oP10-CrB$_{4}$ / r2SCAN+rVV10 / calculated VBM–CBM gap 0.0 eV
B4CO4 (I-4), (110) surface, 16.1 Å film / HSE06 / calculated VBM–CBM gap 5.7 eV
TiNiCo$_{2}$Al$_{10}$ (I4/mmm, No. 139) / MS2 / calculated VBM–CBM gap 0.0 eV
Zr$_{4}$Si$_{5}$Ge$_{3}$ (Cm, No. 8) / r2SCAN / calculated VBM–CBM gap 0.0 eV
Cs3RbPd2H4 (Amm2) / PBEsol / calculated VBM–CBM gap 1.1 eV
YLuW$_{2}$N$_{6}$ (C2/c, No. 15) / HSE06 / calculated VBM–CBM gap 3.2 eV
CdTe(010) slab (Pbca, No. 61), 13.8 Å thick film / HSE06 / calculated VBM–CBM gap 2.2 eV; vs experiment: bulk CdTe (sphalerite, F-43m): band gap 1.5 eV (at Γ)
Ba$_{5}$Zn$_{4}$Ga (P4/mmm, No. 123) / HSE06 / calculated VBM–CBM gap 0.0 eV